r2SCAN meta-GGA gives 1L-TiOF$_2$ in the NbOI$_2$-type phase (in a form with the cell's two metals shifted opposite ways, on its own relaxed lattice) (remark: not checked against measurements; the polar form is unstable) an energy referenced to the polar configuration of -47.22 meV per 8-atom cell.
r2SCAN+rVV10 predicts that single-layer NbOI$_2$ with the NbOI$_2$ structure (at +2% strain along the halogen-bridged axis with the other axis held, in a form with no polar shift, on the polar form's lattice) (remark: not checked against measurements) has an energy referenced to the polar configuration of 19.52 meV per 8-atom cell.